Simulation summary

* Li4AlAsO6 (C2): DFT-r2SCAN nearest neighbours (As–O) 1.84 Å, nearest neighbours (Al–O) 1.90 Å, nearest neighbours (Li–O) 1.99 Å